octafluorocyclobutane adsorbed on fluorinated bixbyite Y2O3(111), with 3.1 bridging F per nm², coverage 0.52 per nm², intact; r2SCAN+rVV10; closest bonding distance of adsorbate F to surface Y 2.67 Å; largest C-F bond length change, adsorbed minus free molecule 0.028 Å